Calculated properties

Ca2HgO2Cl2 (C2/m)
functional: GW (G0W0 from PBE)
computed minimum direct band gap: 5.625 eV

Ag2VPO6 (C2/m), -2% biaxial strain in the (010) plane
functional: v2-sregTM
computed minimum direct band gap: 1.793 eV

Rb2PdF3Cl (Amm2), same cell size and shape as K2PdF3Cl
functional: HISS
computed minimum direct band gap: 4.599 eV

CuSbS (Pnma)
functional: HSE06 hybrid DFT
computed minimum direct band gap: 0.794 eV
directionally averaged hole effective mass (harmonic mean): 0.314 m_0